DFT results

Compound  System  Functional  Remark  Result
SiO2 on (001) silicon  Si atom (bonded to 1 H at 1.60 Å and 3 Si at 2.32 to 2.35 Å; bonded to the added H; 6.2 Å into the Si from the interface) at interstitial H (charge +1; 7.0 Å into the Si from the interface) in a stack  HSE06 ΔSCF  atoms' shifts narrowly missed their lab check; one small model of the interface; the frozen core made Si's shifts 12% too large in test molecules  Si 2p binding energy shift with respect to the same atom without the defect 1.11 eV
SiO2/4H-SiC stack with (0001) and (000-1) interfaces  Si atom (bonded to 1 O at 1.66 Å and 2 C at 1.88 Å; 1.8 Å from the defect's centre; 0.9 Å into the 4H-SiC from the interface at the Si face (0001) of 4H-SiC) at a C vacancy (charge 0; 1.3 Å into the 4H-SiC from the interface at the Si face (0001) of 4H-SiC) in a stack  HSE06 ΔSCF  atoms' shifts narrowly missed their lab check; one small model of the interface; atoms move off their sites; the frozen core made Si's shifts 12% too large in test molecules  Si 2p core-level shift relative to the mean binding energy inside defect-free 4H-SiC 0.41 eV